First-principles data

RPBE gives a single Ni adatom on a 3% biaxially compressed Ni(111) surface a d_min(adatom–Ni) at the lowest-energy adsorption site of 2.32 Å, a height above the topmost atom of the clean surface at the most stable adsorption site of 1.85 Å, a Bader charge in the most favourable adsorption site of 0.11 e, an abs(μ_spin) on the adatom (Hirshfeld, lowest site) of 0.90 μ_B and a ΔE(hcp − fcc) of 0.015 eV.